TaN in P-6m2, dissolved Sb, rich limits set by the pure elements or spontaneous vacancies, ignoring other compounds; PBEsol on r2SCAN geometries (remark: not checked against measurements); activation energy for interstitial diffusion at equilibrium under Ta-rich conditions, referenced to the most stable site: 13.47 eV; activation energy for interstitial diffusion at equilibrium under N-rich conditions, referenced to the most stable site: 16.14 eV
WN in Pm-3m, dissolved K, rich limits set by the pure elements or spontaneous vacancies, ignoring other compounds; PBEsol on r2SCAN geometries (remark: not checked against measurements); activation energy for interstitial diffusion at equilibrium under W-rich conditions, referenced to the most stable site: 3.99 eV; activation energy for interstitial diffusion at equilibrium under N-rich conditions, referenced to the most stable site: 3.99 eV
hafnium in #194, Ni impurity; RPBE on r2SCAN geometries (remark: the same calculation in r2SCAN missed its lab check; this route is in doubt); activation energy for interstitial diffusion at equilibrium, referenced to the most stable site: 1.08 eV
V2N in P-31m, dissolved Ge, rich limits set by the pure elements or spontaneous vacancies, ignoring other compounds; r2SCAN (remark: not checked against measurements); activation energy for interstitial diffusion at equilibrium under V-rich conditions, referenced to the most stable site: 3.87 eV; activation energy for interstitial diffusion at equilibrium under N-rich conditions, referenced to the most stable site: 4.90 eV
tantalum hemicarbide in #164, Sb impurity, rich limits set by the pure elements or spontaneous vacancies, ignoring other compounds; RPBE on r2SCAN geometries (remark: not checked against measurements); activation energy for interstitial diffusion at equilibrium under Ta-rich conditions, referenced to the most stable site: 7.47 eV; activation energy for interstitial diffusion at equilibrium under C-rich conditions, referenced to the most stable site: 8.46 eV
vanadium mononitride in #187, Mo impurity, rich limits set by the pure elements or spontaneous vacancies, ignoring other compounds; RPBE on r2SCAN geometries (remark: not checked against measurements; this route is in doubt); activation energy for interstitial diffusion at equilibrium under V-rich conditions, referenced to the most stable site: 11.20 eV; activation energy for interstitial diffusion at equilibrium under N-rich conditions, referenced to the most stable site: 13.14 eV
trinickel silicide in #221, Mn impurity, rich limits set by the pure elements or spontaneous vacancies, ignoring other compounds; optB86b-vdW on r2SCAN geometries (remark: not checked against measurements); activation energy for interstitial diffusion at equilibrium under Ni-rich conditions, referenced to the most stable site: 4.25 eV; activation energy for interstitial diffusion at equilibrium under Si-rich conditions, referenced to the most stable site: 4.43 eV